Computed values

Compound; Case; Functional; Remark; Result
surface reaction Ru(CH₂CHCHCH₂)(CO)₃_ads → Ru(CO)₃_ads + CH₂CHCHCH₂_ads on Ru(0001) with a H precoverage of 10.1 × 10¹⁴ atoms/cm²; 1.59 nm² cell; harmonic transition-state theory on RPBE//rev-vdW-DF2; "the barrier may be too high, as the path starts above the reactants' lowest state; the search may have missed a lower arrangement of the layer; no saddle was found on the path; may be too fast, as any rise to the separated fragments isn't counted"; common logarithm of the reaction probability per surface collision from the gas phase at 300 °C, layer blocking not included -3.8
the reaction RhCl(CO)2* → Rh(CO)2* + Cl* on Rh(211) precovered with 10.3 B per nm²; 1.07 nm² cell; harmonic transition-state theory on rev-vdW-DF2; "this method missed its lab check on clean surfaces' barriers; may be too fast, as any rise to the separated fragments isn't counted"; base-10 logarithm of the reactive sticking coefficient at 300 °C 0.0